Calculated properties

| compound | space group | case | functional | remark | energy of substitution [eV] |
|---|---|---|---|---|---|
| Li1 Na1 Nb1 O6 Ta1 | No. 146 | substitutional Pb on the Na site (Pb_{Na}), 1 in 4 | PW91 | doubtful: it includes the strain energy of another functional's geometry | 3.13 |
| pyrite-type copper disulphide | - | substitutional Br on the S site (Br_{S}), 1 in 16 | LDA | - | 0.67 |
| C1 Ge1 Si2 | No. 160 | substitutional As on the Ge site (As_{Ge}), 1 in 7 | PBEsol | doubtful: it includes the strain energy of another functional's geometry | -0.04 |
| skutterudite iron triantimonide | - | substitutional Bi on the Sb site (Bi_{Sb}), 1 in 24 | r2SCAN | doubtful: it includes the strain energy of another functional's geometry | 0.40 |
| cobalt disilicide | No. 139 | substitutional Al on the Si site (Al_{Si}), under -1.2% of biaxial strain in the (001) plane, 1 in 16 | PBEsol | doubtful: it includes the strain energy of another functional's geometry | 0.40 |
| Mo4 S3 Se2 Te3 | No. 8 | substitutional Sb on the Te site (Sb_{Te}) (site 3 of 3), 1 in 6 | r2SCAN+rVV10 | doubtful: it includes the strain energy of another functional's geometry | 1.17 |
| In2Ga2SSe3 | P3m1 | Ge substituting for Ga (next to 1 Ga and 3 Se), 1 in 8 | PET-OMat-S+D3(BJ) (machine-learned potential) | - | 1.10 |
| Au3 Pt5 | No. 139 | substitutional Pd on the Au site (Pd_{Au}) (next to 4 Au and 8 Pt), 1 in 12 | RPBE | doubtful: it includes the strain energy of another functional's geometry | -0.29 |
| Cd3 S2 Te2 Zn1 | No. 35 | substitutional Au on the Zn site (Au_{Zn}), 1 in 4 | PBE | doubtful: it includes the strain energy of another functional's geometry | 1.79 |
| Ge1 O5 Sr1 Ti1 | No. 14 | substitutional vanadium on the Ge site, 1 in 4 | r2SCAN | doubtful: it includes the strain energy of another functional's geometry | -1.92 |
| Ag | Fm-3m | Pt substituting for Ag, 1 in 27 | PBEsol | doubtful | -0.21 |
| Mo4 Nb1 P6 Ta1 | No. 8 | substitutional As on the P site (As_{P}) (site 2 of 3), 1 in 12 | PET-OMAD-S (machine-learned potential) | - | 0.95 |